Calculated properties

Formula & Symmetry & Theory & Result \\
\hline
TlBr$_{2}$Cl & Pnna, No. 52 & r2SCAN + SOC & spin splitting of the valence band 0.00 meV; spin-splitting parameter α of the valence band 0.00 eV Å; conduction-band spin splitting Δ$_{c}$ 0.00 meV; CB spin-splitting coefficient α 0.00 eV Å \\
SrLa$_{2}$Br$_{8}$ & C2/m, No. 12 & r2SCAN + SOC & spin splitting of the valence band 0.00 meV; spin-splitting parameter α of the valence band 0.00 eV Å; conduction-band spin splitting Δ$_{c}$ 0.00 meV; CB spin-splitting coefficient α 0.00 eV Å \\
(HCl)$_{2}$(Br$_{2}$) & P-1, No. 2 & r2SCAN + SOC & spin splitting of the valence band 0.00 meV; spin-splitting parameter α of the valence band 0.00 eV Å; conduction-band spin splitting Δ$_{c}$ 0.00 meV; CB spin-splitting coefficient α 0.00 eV Å \\
hexagonal YSnO2N & P6_3cm, #185 & r2SCAN + SOC & spin splitting of the valence band 0.00 meV; conduction-band spin splitting Δ$_{c}$ 0.00 meV \\
AgAlO2 & P63/mmc & r2SCAN + SOC & spin splitting of the valence band 0.00 meV; spin-splitting parameter α of the valence band 0.00 eV Å; conduction-band spin splitting Δ$_{c}$ 0.00 meV; CB spin-splitting coefficient α 0.00 eV Å \\
Fr$_{2}$NaAsBr$_{6}$ & Fm-3m, No. 225 & r2SCAN + SOC & spin splitting of the valence band 0.00 meV; spin-splitting parameter α of the valence band 0.00 eV Å; conduction-band spin splitting Δ$_{c}$ 0.00 meV; CB spin-splitting coefficient α 0.00 eV Å \\
BaZnBe$_{2}$O$_{4}$ & P-62c, No. 190 & r2SCAN + SOC & spin splitting of the valence band 0.00 meV; conduction-band spin splitting Δ$_{c}$ 0.00 meV \\
Cs2Mg3S4 & Ibam & r2SCAN + SOC & spin splitting of the valence band 0.00 meV; spin-splitting parameter α of the valence band 0.00 eV Å; conduction-band spin splitting Δ$_{c}$ 0.00 meV; CB spin-splitting coefficient α 0.00 eV Å \\
LiBa4Mo2N7 & P2/c & r2SCAN + SOC & spin splitting of the valence band 0.00 meV; spin-splitting parameter α of the valence band 0.00 eV Å; conduction-band spin splitting Δ$_{c}$ 0.00 meV; CB spin-splitting coefficient α 0.00 eV Å \\
C$_{16}$H$_{17}$ClN$_{2}$O$_{3}$ & P-1, No. 2 & r2SCAN + SOC & spin splitting of the valence band 0.00 meV; spin-splitting parameter α of the valence band 0.00 eV Å; conduction-band spin splitting Δ$_{c}$ 0.00 meV; CB spin-splitting coefficient α 0.00 eV Å \\
NaTiIO$_{6}$ & P-31c, No. 163 & r2SCAN + SOC & spin splitting of the valence band 0.00 meV; spin-splitting parameter α of the valence band 0.00 eV Å; conduction-band spin splitting Δ$_{c}$ 0.00 meV; CB spin-splitting coefficient α 0.00 eV Å \\
AgCuIn$_{2}$S$_{4}$ & I-42m, No. 121 & r2SCAN + SOC & spin splitting of the valence band 0.00 meV; spin-splitting parameter α of the valence band 0.10 eV Å; conduction-band spin splitting Δ$_{c}$ 2 meV; CB spin-splitting coefficient α 0.29 eV Å \\